## K3OBr (P4/mbm, tetragonal)
r²SCAN results
average volume per atom: 28.0 Å³ per atom

## 3R-molybdenum(IV) selenide (R3m, rhombohedral), under uniaxial strain of +1.5% in the [11-20] direction, other dimensions fixed
B1WC results
calculated direct band gap: 2.173 eV
experiment: unstrained MoSe2 (P63/mmc): smallest direct gap = 1.55 eV (single crystal, 300 K, A exciton transition energy, exciton binding not added, piezoreflectance)

## Al3NPAs (P3m1)
r2SCAN0 results
average volume per atom: 17.3 Å³ per atom

## LaPdNi4 (Cmmm, orthorhombic)
GGA-PBEsol results
remark: without LO-TO splitting
highest Γ-point phonon frequency: 303 1/cm

## BaMgS2 (Pmmn, orthorhombic)
PET-MAD-S 1.6 (machine-learned potential) results
VRH shear modulus G: 28.35 GPa
E_Hill: 71.98 GPa
polycrystalline Poisson's ratio ν (Hill average): 0.270
speed of sound (longitudinal, polycrystalline): 4.949 km/s
polycrystalline transverse sound velocity: 2.780 km/s
Debye temperature derived from elastic moduli: 312.7 K

## Hg2SiTe4 (I-42m)
GGA-PBEsol results
orientationally averaged effective hole mass (harmonic average): 0.151 m_e
VRH shear modulus G: 12.64 GPa
E_Hill: 32.59 GPa
elastic stiffness constant C11: 40.98 GPa
elastic stiffness constant C12: 14.07 GPa

## CuGaW2O6 (R3)
GGA-PBEsol results
remark: without LO-TO splitting
highest Γ-point phonon frequency: 641 1/cm

## Au3Pd2In (P-6m2, hexagonal)
GGA-PBEsol results
remark: without LO-TO splitting
highest Γ-point phonon frequency: 215 1/cm